Calculated properties

Compound  Space group  Method  Theoretical band gap [eV]
Bi4Sr12PN3  No. 229  DFT-HSE06  0.78
Rh4Pd3BaO12  No. 204  DFT-HSE06  0.00
VRb2F4  No. 139  DFT-HSE06  3.31
Pd3NiTiZrHfAs4  No. 6  DFT-HSE06  0.00
PuKFr2Br6  No. 225  DFT-HSE06  3.54
Fe5Li7O12  No. 5  DFT-HSE06  1.69
GaBiSrO4  No. 63  DFT-HSE06  2.95
SnAu2Ca3  No. 123  DFT-HSE06  0.00
LiSrGdTe3  Cmcm  DFT-HSE06  1.57
MoGd3O7  No. 62  DFT-HSE06  1.47
Al3YN4  No. 8  DFT-HSE06  3.71
HgPuS2O8  No. 12  r2SCAN+rVV10  0.00
Li4Th3Sn4  Immm  DFT-HSE06  0.00
Rh7Nb  No. 225  DFT-r2SCAN  0.00
RhSeBr  No. 12  DFT-HSE06  1.74
C10H13CuN3O6  No. 2  r2SCAN+rVV10  1.85